Simulation summary

germanium(II) fluoride [#19] was studied in DFT (r2SCAN), where its rigidity modulus equals 7 GPa and its Young's modulus equals 17 GPa.
CrMoO4 [C2/m] was studied in r²SCAN+U, where its rigidity modulus equals 50 GPa and its Young's modulus equals 135 GPa.
SmPtSi [#109] was studied in DFT (r2SCAN), where its rigidity modulus equals 44 GPa and its Young's modulus equals 119 GPa.
WSeS [P-3m1] was studied in r²SCAN+D4, where its rigidity modulus equals 38 GPa and its Young's modulus equals 93 GPa.
Within r²SCAN+rVV10, TlLuS2 [#166] is found to have a rigidity modulus of 33 GPa and a Young's modulus of 82 GPa.
Within DFT (r2SCAN), Y5AsS4 [#71] is found to have a rigidity modulus of 52 GPa and a Young's modulus of 133 GPa.
Within DFT (r2SCAN), YTa3O9 [#11] is found to have a rigidity modulus of 93 GPa and a Young's modulus of 231 GPa.
Cs2NaSbBr6 [Fm-3m] was studied in r²SCAN+rVV10, where its rigidity modulus equals 11 GPa and its Young's modulus equals 28 GPa.
γ-CsPbI3 [Pnma] was studied in r²SCAN+rVV10, where its rigidity modulus equals 7 GPa and its Young's modulus equals 17 GPa.
lithium orthoplumbate [#63] was studied in DFT (r2SCAN), where its rigidity modulus equals 41 GPa and its Young's modulus equals 104 GPa.
Within DFT (r2SCAN), Mn2Pd9Sb [#123] is found to have a rigidity modulus of 52 GPa and a Young's modulus of 141 GPa.
rock-salt tin monoarsenide was studied in DFT (r2SCAN), where its rigidity modulus equals 43 GPa and its Young's modulus equals 107 GPa.
Within r²SCAN+rVV10, LaY3S6 [#11] is found to have a rigidity modulus of 36 GPa and a Young's modulus of 94 GPa.
Within r²SCAN+U, CaCoF6 [#148] is found to have a rigidity modulus of 18 GPa and a Young's modulus of 43 GPa.
BaPd2Al [#59] was studied in r²SCAN+rVV10, where its rigidity modulus equals 21 GPa and its Young's modulus equals 55 GPa.
MgAl2SiN4 [Pmn21] was studied in r²SCAN+rVV10, where its rigidity modulus equals 122 GPa and its Young's modulus equals 305 GPa.
Ba3SnBr2 [#71] was studied in r²SCAN+rVV10, where its rigidity modulus equals 11 GPa and its Young's modulus equals 28 GPa.
Sc2Rh3Au3 [#99] was studied in DFT (r2SCAN), where its rigidity modulus equals 68 GPa and its Young's modulus equals 180 GPa.
CuCd2(PO4)2 [#2] was studied in r²SCAN+U, where its rigidity modulus equals 30 GPa and its Young's modulus equals 80 GPa.
Rb2In2As2O [#12] was studied in r²SCAN+rVV10, where its rigidity modulus equals 20 GPa and its Young's modulus equals 50 GPa.
Sc3SiSe2 [Immm] was studied in DFT (r2SCAN), where its rigidity modulus equals 57 GPa and its Young's modulus equals 140 GPa.
samarium metaborate [#15] was studied in DFT (r2SCAN), where its rigidity modulus equals 55 GPa and its Young's modulus equals 145 GPa.
Ta4W [I4/m] was studied in DFT (PBEsol), where its rigidity modulus equals 77 GPa and its Young's modulus equals 207 GPa. When Ta0.8W0.2 (alloy, Im-3m) is measured, the Young's modulus is 269 GPa (polycrystal, powder metallurgy, read from smoothed curve).
Within DFT (r2SCAN), ZrPtSn [#216] is found to have a rigidity modulus of 70 GPa and a Young's modulus of 182 GPa.